DFT results

[r2SCAN meta-GGA] calcium ferrite-type strontium scandate: shear modulus = 90 GPa, Young's modulus = 227 GPa